Compound; Symmetry; Case; Method; Remark; Result
Ga0.75Sc0.25N (wurtzite, compensated vacancies, cation sites 4.17% vacant, N sites 4.17% vacant); -; zero external stress, single Ga34Sc12N46 SQS cell, concerted ferroelectric switching via layered hexagonal geometry; LDA; "not checked against measurements; includes an atom's hop to another site"; "transition-state energy for polarization switching, relative to the initial polar state 259.9 meV per formula unit; energy difference between the reversed and initial states at fixed dopant positions 5.8 meV per formula unit"
amorphous In-Zn oxide (In:Zn = 2:1); -; "O atom (bonded to 4 In; 3.03 Å from the defect) at an O vacancy holding two H (charge +2; as one H on metal and a hydroxyl; the missing O was bonded to 4 In; nearest metals In at 2.1 Å, In at 2.2 Å, In at 2.7 Å, In at 3.1 Å and In at 3.5 Å)"; HSE06 on r2SCAN geometries; "such values missed their lab check; a learned potential made the glass; the sign means little, as η is near 1"; ¹⁷O C_Q -1.47 MHz
Si; Fd-3m; interstitial Ni atom at an intrinsic stacking fault (ISF) on (111), net charge 0, measured from its minimum-energy position in the bulk; HSE06 on r2SCAN geometries (VASP); not checked against measurements; E_seg (1.6 Å from the fault midplane, coordinated by 2 Si) -0.257 eV
Al2O3/cation-terminated In0.5Ga0.5As(001); -; "O atom (bonded to 3 Al at 1.78 to 1.79 Å; 2.5 Å from the defect's centre; 5.7 Å into the amorphous Al2O3 from the interface) at an O vacancy (charge +2; 4.5 Å into the amorphous Al2O3 from the interface) in a stack"; PBEsol ΔSCF on HSE06 geometries; "atoms' shifts narrowly missed their lab check; one small model of the interface; the alloy is an ordered stand-in"; "oxygen 1s binding energy minus its average over the interior of the amorphous Al2O3 lacking the defect 1.53 eV; O 1s ΔBE (initial-state part, ref. mean BE inside a-Al2O3 without the defect) 1.43 eV; O 1s CLS, screening part (ref. mean line inside defect-free a-Al2O3) 0.10 eV"
reduced-density amorphous InGaZnO4 (ρ = 4.75 g cm⁻³); -; "O atom (bonded to 2 Ga and 1 Zn; 3.62 Å from the defect) at interstitial H (charge -1; as a hydroxyl; nearest metals Zn at 2.6 Å, Zn at 2.6 Å, In at 2.7 Å, Ga at 2.8 Å and Ga at 3.1 Å)"; r2SCAN; "not checked against measurements; a learned potential made the glass; metals trap two of the electrons, and in HSE06 such forms are almost never as stable as charge +1; without the cell's charged background, about 0.2 eV higher per unit of positive charge; with the core hole its sign may differ"; "O 1s binding energy shift in the initial-state approximation, relative to the O mean in the pristine film -0.30 eV; ΔEB(O 1s, initial state) with respect to the same site in the defect-free cell -0.12 eV"
Ge; -; substitutional Ta, charge state -1, 2 unpaired electrons, free-carrier scattering neglected, defect concentration 1 × 10²⁰ cm⁻³; r2SCAN + T-matrix and Boltzmann transport; "this method missed its lab check on dopants that give free carriers; leaves out scattering by the defect's spin or reorientation"; "average rate of phonon scattering by defects at 0.5 THz 0.090 ns⁻¹; average rate of phonon scattering by defects at 1 THz 1.8 ns⁻¹; average rate of phonon scattering by defects at 1.5 THz 21 ns⁻¹; average rate of phonon scattering by defects at 2 THz 170 ns⁻¹; average rate of phonon scattering by defects at 3 THz 71 ns⁻¹; average rate of phonon scattering by defects at 4 THz 16 ns⁻¹"
Sc at the Al(111)/TiN(111) coincidence interface with Ti-terminated TiN; -; on the most loosely packed Al site, 0.90 nm²/solute, 13:12 matched surface cells, rotated 16.1°, TiN strained by -1.7%/-1.7%; r2SCAN; "not checked against measurements; an idealized interface, with no sites tried inside the TiN"; segregation energy relative to a substitutional site in bulk Al (negative = favorable segregation) 0.56 eV
Ta_4 on TiN(111) whose next N layer is fully replaced by O; -; non-reacted adsorption configuration; r2SCAN+rVV10; "this method missed its lab check; a much lower form may have been missed; a larger cell may hold a lower, longer shape; rests on an intact structure that is metastable against reacting with the surface; an idealized termination; the flat form isn't level"; energy of the heaped or upright form less the flat-lying form -0.44 eV
SiH3SiHSiH3 adsorbed on Si-terminated ZrSi2(021) (axes c < a < b); -; -; r2SCAN+rVV10//rev-vdW-DF2; the same calculation in rev-vdW-DF2 missed its lab check; formation energy relative to SiH4(g) and H2(g) -1.46 eV
bare Mo(110) versus amorphous Si3N4 with 4.3 NH2 and 4.3 NH per nm²; -; "initial uptake of Mo(CO)6 after the inhibitor 1-octanethiol (100 Pa; a full layer wherever it stays), precursor at 10 Pa"; transition-state theory on optB88-vdW//r2SCAN+rVV10 (no better than guessing on published processes); "r2SCAN+rVV10 missed its lab check on sticking probabilities; first steps on ideal surfaces, not a film's selectivity; one patch of a glass that a learned potential made; the slab has a lower form; this approach missed its lab check on selectivity; uptake on Mo(110) is rough"; "log10 uptake rate on Mo(110) minus log10 uptake rate on Si3N4 at 150 °C -38.2; log10 uptake rate on Mo(110) minus log10 uptake rate on Si3N4 at 250 °C -31.6; log10 uptake rate on Mo(110) minus log10 uptake rate on Si3N4 at 350 °C -27.0"
amorphous SiO2 with a surface Si-CH3 density of 4.1 nm⁻²; -; "surface O atom (bonded to 2 Si; 2.9 Å below the adsorbate-free surface's top heavy atom) beside reacted acetylacetone (enol) (turned into C6H11O2 (with CH3 from the slab, on Si)), adsorbate coverage of 0.69 per nm²"; r2SCAN ΔSCF on r2SCAN+rVV10 geometries; "its lab check passed, but had no case like this; one small patch, and a learned potential made the glass; other products may be lower"; "O 1s core ionization energy (relative to the vacuum level of the surface with no adsorbate, calibrated using one experimental peak) 537.36 eV; O 1s BE shift from the substrate signal 0.02 eV; O 1s core-level shift excluding final-state screening, relative to the same line of the substrate -0.12 eV; final-state contribution to the O 1s core-level shift relative to the substrate peak 0.14 eV"
P2(ads) → 2 P(ads) on mixed-terminated (Al/Sc) Al3Sc(111); -; -; harmonic transition-state theory on rev-vdW-DF2; this method missed its lab check on barriers; "log10(k1/s⁻¹), forward step, T = 200 °C 8.0; log10(k1/s⁻¹), forward step, T = 300 °C 8.8; log10(k1/s⁻¹), forward step, T = 400 °C 9.4; log10 kb (s⁻¹ per site, unit coverages) at 300 °C 4.0"
gas-phase reaction HfCp2Cl2 + HOSiH2OSiH2OH → Hf(OSiH2OSiH2OH)Cp2Cl + HCl; -; "second reactant: a molecular model of a pair of neighbouring silanols; surface modeled: silica"; ωB97X-D3(BJ); -; H-O Mayer bond order (longer reacting bond in the second reactant) 0.93
dissociation of CH3C(CH)N* into CH2C(CH)N* and H* on Si-terminated hexagonal MoSi2(10-11); -; -; harmonic transition-state theory on optB88-vdW//rev-vdW-DF2; the same calculation in rev-vdW-DF2 missed its lab check on barriers; "log10(k1/s⁻¹), forward step, T = 200 °C 3.6; log10(k1/s⁻¹), forward step, T = 300 °C 5.2; log10(k1/s⁻¹), forward step, T = 400 °C 6.3; log10 kb (s⁻¹ per site, unit coverages) at 300 °C 6.8"
HfI4 + HCl → HfClI3 + HI (gas-phase protonolysis); -; -; r2SCAN-D4//ωB97X-D3(BJ); the same calculation in ωB97M-V missed its lab check on transition metals' reaction enthalpies; reaction enthalpy ΔHr (298 K) -18.0 kJ/mol
amorphous phase of In-Ga-Zn-O with 1:4:1 cation stoichiometry; -; "O atom (neighbours Ga at 1.81 Å (which has 3 O), Zn at 2.00 Å (5 O), Ga at 2.06 Å (5 O); 3.2 Å from the defect) at an O vacancy holding one H (charge 0; as H on metal; the missing O was bonded to 3 Ga; nearest metals Ga at 1.8 Å, Ga at 2.0 Å, Ga at 2.3 Å, In at 2.9 Å and Zn at 3.1 Å)"; HSE06 on r2SCAN geometries; "a learned potential made the glass; the structure isn't a minimum in HSE06; this form is never the stable one in HSE06"; "local s spin magnetization inside the PAW sphere 0.007 electrons; p spin population ρp inside the atom's PAW sphere 0.091 electrons"